Simulation summary

triclinic C₁₈H₃₀CoN₈O₁₀ (P1̄)
functional: r²SCAN+rVV10
elastic constant (C11): 37.4 GPa
elastic constant (C12): 13.0 GPa
elastic constant (C13): 18.1 GPa
elastic constant (C22): 36.1 GPa
elastic constant (C23): 14.0 GPa
elastic constant (C33): 24.0 GPa

Y4AsP2Se (P2/m)
functional: r2SCAN
elastic constant (C11): 165 GPa
elastic constant (C12): 42.0 GPa
elastic constant (C13): 55.6 GPa
elastic constant (C22): 165 GPa
elastic constant (C23): 55.8 GPa
elastic constant (C33): 150 GPa